HSE06 predicts that intermetallic Zr4AgAl3 (space group Pmmm, no. 47) has a formation enthalpy of -0.4 eV per atom.

r2SCAN gives Au2Ga2SeTe3 (space group C2, no. 5) an average volume per atom of 29 Å3/atom.

r²SCAN+D3(BJ) predicts that magnesium cadmium zinc sulfide (MgCdZn4S6) (space group P3m1, no. 156) has an electron effective mass of 0.22 m₀.

r2SCAN predicts that lithium aluminum oxide (LiAlO2) (space group P3m1, no. 156) has a calculated electronic band gap of 6.7 eV.

rev-vdW-DF2 predicts that cadmium zinc oxide (CdZn3O4) (space group P-4m2, no. 115) has an average volume per atom of 13 Å3/atom.

HSE06 gives Y2TeS (space group R-3m, no. 166) a softest optical mode frequency at q = 0 (negative if unstable) of 120.1 cm-1.

HSE06 predicts that MgCd3S2Se2 (space group R-3m, no. 166) has a calculated min. direct gap of 1.195 eV.

r2SCAN predicts that TaRu3 (space group P63/mmc) (remark: without LO-TO splitting) has a maximum zone-center phonon frequency (no LO-TO splitting) of 232 cm-1.

PBEsol predicts that Sc4PAs3 (space group Cmmm) (-1.5% uniaxial strain along [010]) has a density of states within about 0.2 eV of the Fermi energy of 0.141 states/eV per atom, a strain energy per atom of 3.071 meV/atom and a uniaxial stress (+ tensile, − compressive) of -3.491 GPa.

vdW-DF-cx gives vanadium nickel gallium carbide (V4NiGaC2) (space group P-6m2, no. 187) a density of states within about 0.2 eV of the Fermi energy of 0.623 states/eV per atom.

PBEsol predicts that cesium rubidium telluride (CsRb3Te2) (space group P-4m2, no. 115) has a calculated electronic band gap of 1.8 eV.

PET-MAD-S 1.6 (machine-learned potential) predicts that InVO4-III has an average κ_L at 300 K of 12.02 W/m-K and a direction-averaged lattice contribution to the thermal conductivity at 300 K with every element isotopically pure of 12.04 W/m-K.